r2SCAN meta-GGA predicts that YFe4Ge2 in Pnnm, No. 58 (spin-unpolarized) has a mean atomic volume of 13.7 Å³/atom.

r2SCAN meta-GGA gives ThPd2Si2 in I4/mmm, No. 139 a magnetization M of 0.00 μB/atom.

r2SCAN meta-GGA gives a (101)-oriented surface of Ag2SiP2 in I-42d, No. 122 a surface energy γ of 0.71 J m⁻².

HSE06 (on a learned potential's structures, which DFT didn't relax again where its forces were small, with any size correction from that potential's own relaxations, and in HSE06's lattice) predicts that Ba2CoO4 in Pnma, No. 62 (remark: here with no correction for the supercell's size) has a HSE06-calculated migration energy Em of Cu_i along the easiest route of 0.561 eV.